r²SCAN on HSE06 geometries run on bixbyite In2O3 [Ia-3], Ga on In's site, charge +1, spin 1/2, on the In site with 6 O at a mean 2.18 Å, about C1 symmetry, nucleus: In with 5 O at 2.09 to 2.19 Å, 2.54 Å from the atom with the most spin finished: quadrupole coupling eQVzz/h of ¹¹⁵In = -145 MHz, net spin on the atom (in its Voronoi cell) = -0.006 electrons
DD-PBE0 on HSE06 geometries run on ZnGaInO4 [P2/m], pair made of the gallium vacancy and an aluminum dopant on a gallium site, Ga and Zn ordered in rows, charge -2, spin 1/2, about Cs symmetry, nucleus: In with 6 O at 2.15 to 2.23 Å, 4.4 Å from the atom with the most spin, mean of 2 alike finished: quadrupole coupling eQVzz/h of ¹¹⁵In = 159 MHz, net spin on the atom (in its Voronoi cell) = 0.000 electrons